Computed values

1. α-quartz SiO2(0001) surface bearing 9.7 geminal silanols per nm², with 6.3 OH per nm² then replaced by Cl, reaction OH(surface) + 1/2 Cl2(g) → Cl(surface) + 1/2 O2(g) + 1/2 H2(g), 1.44 nm² slab cell: rev-vdW-DF2//r²SCAN+rVV10 (remark: not checked against measurements) average reaction energy from zero to this coverage 2.02 eV
2. InGaZnO4 (P2/m), P on O's site, Ga and Zn ordered in rows, charge -1, Cs symmetry: HSE06 at r²SCAN's lattice (remark: the structure may be metastable in r2SCAN) bond length r(P–Zn) in the defect centre 2.171 Å
3. NiAl (Pm-3m), step along [001] on the (110) surface, unreconstructed, one layer high, from the vicinal (210) surface with terraces 6.1 Å wide, second lowest-energy edge termination in PBEsol at midway chemical potentials, whose least coordinated atom is Ni with 8 neighbours, with 0.5 fewer Al atoms per period than the crystal and its terraces would have, for the Ni atom with 8 neighbours within 2.98 Å: PBEsol z − z_bulk (z along the outward normal of the vicinal surface) -0.16 Å, mean bond-length relaxation (d − d_bulk)/d_bulk -2.4 %, occupied d-band center relative to the Fermi level -1.55 eV
4. e + GaH(AsH3) → AsH3 + GaH+ + 2e (dissociative ionization, gas phase): r²SCAN-D4//ωB97X-D3(BJ) (remark: not checked against measurements) thermochemical threshold at 0 K 8.59 eV
5. the gas-phase dissociation ScO(OH) → ScO + OH: PBE0-D3(BJ)//ωB97X-D3(BJ) (remark: not checked against measurements) ΔE_diss(0 K) 4.59 eV
6. M-phase (P21/c) Hf0.5Zr0.5O2 (-101) film with 7 layers of metal ions and vacuum on both sides, interleaved Hf and Zr atomic planes, adsorbate-free: r²SCAN+rVV10 (remark: not checked against measurements) surface excess stress parallel to the cell edge of length 5.21 Å (positive values indicate tension) -3.85 N/m, in-plane surface stress normal to the 5.21 Å lattice vector (positive = tensile) 1.44 N/m, abs. shear surface stress (along the 5.21 Å cell axis) 0.19 N/m
7. YPdSn (Pnma), r²SCAN geometry, b < a < c setting: LAK + Boltzmann transport with a constant mean free path (remark: not checked against measurements) three-axis average of the transverse orbital MR at a field-mean free path product of 100 T nm 2.4 %, three-axis average of the transverse orbital MR at a field-mean free path product of 1000 T nm 47 %, longitudinal orbital MR (three-axis average, field × mean free path = 100 T nm) 1.4 %, longitudinal orbital MR (three-axis average, field × mean free path = 1000 T nm) 25 %
8. the reaction cyclo[CCCH2CH2CCHCH2CH2]* → cyclo[CCCH2CH2CHCCH2CH]* + H* on Ir(211): optB88-vdW//rev-vdW-DF2 (remark: the same calculation in rev-vdW-DF2 missed its lab check) barrier height from the adsorbed reactant to the transition state 0.83 eV
9. HCHO* → HCO* + H* on Hf/N-terminated HfN(100): harmonic transition-state theory on optB88-vdW//rev-vdW-DF2 (remark: the same calculation in rev-vdW-DF2 missed its lab check on barriers; the program warned about an electronic state) log10 k_fwd (s⁻¹) at 200 °C 3.2, log10 k_fwd (s⁻¹) at 300 °C 4.9, log10 k_fwd (s⁻¹) at 400 °C 6.1, lg(k_rev/s⁻¹) at 300 °C, site-normalised, unit coverages 8.1, common logarithm of the reaction probability per molecule striking the surface from the gas at 300 °C 0.0
10. amorphous oxide of In and Zn in the atomic ratio 2:1, Zn atom (bonded to 4 O; 3.98 Å from the defect) at an O vacancy (charge +2; the missing O was bonded to 3 In and 1 Zn; nearest metals In at 2.1 Å, In at 2.2 Å, Zn at 2.3 Å, In at 2.7 Å and Zn at 3.2 Å): r²SCAN (remark: such values missed their lab check; a learned potential made the glass; includes a lasting rearrangement of the glass) ⁶⁷Zn quadrupole coupling constant (C_Q) 31.9 MHz, EFG tensor asymmetry 0.66
11. adsorbate-free monoclinic HfO2(001) surface, ordered monolayer of the carboxylic acid C13H26O2 (R-COOH → RCOO* + H*, R = dodecyl, H* on a surface anion), coverage 2.53 molecules nm⁻², 2 per surface cell: rev-vdW-DF2 (remark: not checked against measurements; includes a rearrangement of the surface) reaction energy per molecule relative to the uncoated surface and gas-phase molecules (negative = favorable) -3.43 eV, grafting energy per unit area from the vapour onto the ungrafted surface (negative = favourable) -8.7 eV/nm²
12. neutral Kr atom interacting with a neutral Mo atom in vacuum, most stable electronic state found: scalar-relativistic r²SCAN ΔE from the lowest to the next-lowest electronic configuration found at R = 0.5 Å 0.37 eV, ΔE from the lowest to the next-lowest electronic configuration found at R = 0.6 Å 0.85 eV, ΔE from the lowest to the next-lowest electronic configuration found at R = 0.7 Å 0.83 eV, ΔE from the lowest to the next-lowest electronic configuration found at R = 0.8 Å 0.29 eV, ΔE from the lowest to the next-lowest electronic configuration found at R = 0.9 Å 0.21 eV, ΔE from the lowest to the next-lowest electronic configuration found at R = 1 Å 0.68 eV
13. amorphous oxide of In and Zn in the atomic ratio 1:1, O atom (bonded to 4 In; 3.93 Å from the defect) at an O vacancy (charge +2; the missing O was bonded to 2 In and 2 Zn; nearest metals Zn at 2.3 Å, In at 2.5 Å, In at 2.7 Å, Zn at 3.1 Å and Zn at 3.2 Å): HSE06 on r²SCAN geometries (remark: such values missed their lab check; a learned potential made the glass) electric quadrupole coupling constant C_Q of the O-17 nucleus 1.52 MHz
14. gas-phase dissociative ionization e⁻ + Mo(NtBu)Me → MoMe + NtBu⁺ (rearranged) + 2 e⁻: r²SCAN-D4//ωB97X-D3(BJ) (remark: not checked against measurements) thermochemical threshold at 0 K 9.95 eV
15. pristine Ru(0001), reaction Ru(tmm)(CO)3 → C7H5O3Ru* + H* (by C-H scission; Ru(tmm)(CO)3 = tricarbonyl(trimethylenemethane)ruthenium) at a full inhibitor layer of acetylacetone (enol) (bound by Hacac → C5H7O2* + ½ H2; 2.5 per nm²), in-plane cell area 1.57 nm²: r²SCAN+rVV10 (remark: not checked against measurements) TS energy relative to separated reactants 1.23 eV, activation barrier from the adsorbed state 1.84 eV, shift of the transition-state energy by the inhibitor, inhibited less uninhibited surface, each at its best site 4.86 eV, reaction energy from the separated reactants to the adsorbed products 0.39 eV
16. aqueous cleavage of the Si-O bond of Si(OH)2-O in the ring Si(OH)2O(Si(OH)2O)2 (a cluster model of strained SiO2) by HF2⁻, 3 added explicit waters, c(etchant) = 1 mol/L, associative path instead of the lowest path located: LC-ωPBE-D3(BJ)/SMD//B3LYP-D4 (remark: this method missed its lab check; a structure keeps a stray imaginary mode) largest free energy barrier at 25 °C measured from the reactants or any preceding minimum 52.9 kJ mol⁻¹
17. added nitrogen atom in amorphous Ru50Ta50, ensemble average over cells: r²SCAN (remark: not checked against measurements; a learned potential made the glass) zero-point correction to the solution energy at the most stable site (from N2 gas) 0.02 eV, zero-point correction to the activation energy of permeation (from N2 gas) 0.00 eV, zero-point correction to the activation energy of diffusion -0.02 eV
18. 4H-SiC (P63mc) with N on 2.78% of the C sites (1.3×10²¹ cm⁻³), periodic array of neutral dopants, site beside 4 Si (hexagonal), at the undoped r2SCAN lattice, site symmetry 3m, no spin-orbit coupling: r²SCAN (remark: not checked against measurements; another form is close in energy, and other methods may prefer it) ΔEV on doping (host-core aligned) -0.055 eV, spectral weight retained by the valence band edge 95 %, N character of the VBM 0.7 %, shift of the conduction band minimum on doping, referenced to the host atomic cores -0.038 eV, retained spectral weight at the conduction band minimum (CBM) 100 %, N character of the CBM 1.0 %
19. amorphous In-Ga-Zn oxide (In:Ga:Zn = 2:1:3), H atom (neighbours Zn at 1.61 Å (which has 3 O), Zn at 1.74 Å (4 O), Zn at 1.88 Å (4 O); nearest O at 2.17 and 2.47 Å) at interstitial H (charge 0; as H on metal; nearest metals Zn at 1.6 Å, Zn at 1.7 Å, Zn at 1.9 Å, Zn at 3.2 Å and Zn at 3.2 Å): LAK on r²SCAN geometries (remark: a learned potential made the glass; the structure isn't a minimum in HSE06; this form is never the stable one in HSE06) s-projected atomic spin population (PAW sphere) 0.110 electrons
20. L21 ScPd2In, r2SCAN lattice parameters and atomic positions: LAK (remark: the lattice has imaginary phonons at 295 K in one or more functionals) mean Fermi velocity vF 7.04 ×10⁵ m/s
21. TiSi2 (Fddd), Nb in solid solution, rich limits from the elemental reference phases or the onset of spontaneous vacancy formation, neglecting secondary compound phases: optB86b-vdW on r²SCAN geometries (remark: not checked against measurements; a lower, disordered structure isn't counted; this route is in doubt) Q_int (equilibrium, Ti-rich, from the most stable site) 4.14 eV, Q_int (equilibrium, Si-rich, from the most stable site) 5.79 eV
22. Ca2HfO4 (Pbca): PBEsol static dielectric constant κ (at 0 K) 19
23. alpha-Al2O3 (R-3c), Sn replacing Al (SnAl), spin-1/2 center with charge 0 and roughly C3 symmetry: r²SCAN on HSE06 geometries (remark: this charge is never the stable one) summed spin population Σρ(Al) 0.01 electrons, summed spin population Σρ(O) 0.59 electrons, summed spin population Σρ(Sn) 0.40 electrons
24. half-OH, half-H terminated Si(100)-(2×1) surface (one of each per dimer, every OH on the same side of the row), etch step (*Si)2(*SiH)Si(OH) + HF(g) + HF(g) → (*Si)(*SiH)SiF(OH) + *SiH + HF(g) (HF breaking the Si-Si back bond, with a second HF as the proton's relay), 1.18 nm² slab cell: rev-vdW-DF2//r²SCAN+rVV10 (remark: r2SCAN+rVV10 missed its lab check on barriers) activation energy from the adsorbed state 1.56 eV, TS energy relative to separated reactants 0.15 eV, ETS − E_products(ads) 1.26 eV
25. amorphous In-Ga-Zn oxide (In:Ga:Zn = 1:1:4), O atom (bonded to 3 Zn; to 4 Zn without the defect; 3.34 Å from the defect) at an O vacancy holding one H (charge -1; as H on metal; the missing O was bonded to 1 Ga and 2 Zn; nearest metals Zn at 1.6 Å, Zn at 1.7 Å, Zn at 2.1 Å, Zn at 2.2 Å and Zn at 3.3 Å): r²SCAN (remark: not checked against measurements; a learned potential made the glass; it may ionize in a larger cell; metals trap two of the electrons, and in HSE06 such forms are almost never as stable as charge +1; includes a lasting rearrangement of the glass; without the cell's charged background, about 0.2 eV higher per unit of positive charge; with the core hole its sign may differ) initial-state O 1s core-level binding energy shift relative to the O average in the defect-free film -0.70 eV, initial-state O 1s core-level binding energy shift relative to the same atom in the defect-free structure -0.34 eV
26. the 180° domain wall on (010) in polar orthorhombic (Pca21) Hf0.375Zr0.625O2, with the tetragonal pattern reversed and the polar layers in register, which is locally Pbca, one random arrangement of 168 sites: LDA on r²SCAN+rVV10 geometries (remark: not checked against measurements) domain wall energy -30 mJ/m², mean barrier for the wall to move one step, held flat (with oxygen staying in its cation tetrahedron) 541 mJ/m²
27. BH adsorbed on W(110), slab cell with a surface area of 1.14 nm²: r²SCAN+rVV10//rev-vdW-DF2 (remark: lies above a mixture of thinner and denser layers in rev-vdW-DF2) average formation energy per adsorbate at a coverage of 2.6 nm⁻², relative to gas-phase BH3 and H2 -2.28 eV, average formation energy per adsorbate at a coverage of 10.5 nm⁻², relative to gas-phase BH3 and H2 -2.16 eV
28. Si–O bond cleavage in Si(NH2)3-OSiH3 (silicon oxynitride cluster model) by H2O in aqueous solution, pure water, 3 explicit water molecules added, via the associative pathway: ωB97M-V/SMD//B3LYP-D4 (remark: this method missed its lab check) electronic energy ΔE of the third reaction intermediate (adduct) measured from the separated reactants -64.1 kJ mol⁻¹, electronic energy of the fourth transition state relative to the separated reactants (Si-O forms) -15.7 kJ/mol, electronic energy of the fourth intermediate (an adduct) with respect to the isolated reactants -89.4 kJ mol⁻¹, electronic energy of TS5 (Si–O bond cleavage) relative to the separated reactants -33.9 kJ mol⁻¹, electronic energy of the exit-channel complex relative to the separated-reactant asymptote -87.7 kJ mol⁻¹
29. gaseous ethyldimethylamine (NEtMe2), C atom (bonded to 3 H and N; one of 2 alike), molecule in isolation: r²SCAN+rVV10 min. C-H bond distance 1.09 Å, maximum C–H bond length 1.11 Å, bond distance R(C–N) 1.45 Å
30. the reaction C2H2* → 2 CH* on Rh(111) precovered with 6.0 CO per nm², 1.01 nm² cell: RPBE//rev-vdW-DF2 barrier height from the adsorbed reactant to the transition state 0.67 eV, reverse activation barrier from the separately adsorbed products 1.05 eV
31. neutral B atom interacting with a neutral C atom in vacuum, Φ = V/VC, with VC the bare-nucleus Coulomb repulsion, lowest electronic state found: scalar-relativistic r²SCAN (remark: not checked against measurements) V(r)/[Z₁Z₂e²/(4πε₀r)] at a separation of 0.05 Å 0.737, V(r)/[Z₁Z₂e²/(4πε₀r)] at a separation of 0.07 Å 0.664, V(r)/[Z₁Z₂e²/(4πε₀r)] at a separation of 0.1 Å 0.576, V(r)/[Z₁Z₂e²/(4πε₀r)] at a separation of 0.125 Å 0.516, V(r)/[Z₁Z₂e²/(4πε₀r)] at a separation of 0.15 Å 0.462, V(r)/[Z₁Z₂e²/(4πε₀r)] at a separation of 0.2 Å 0.368
32. gas-phase reaction RuO2H⁻ → Ru(O)H⁻ + O: ωB97M-V//ωB97X-D3(BJ) (remark: not checked against measurements; unsure, as CCSD(T) disagrees; a ground state's spin is unsure) dissociation energy D_0 6.48 eV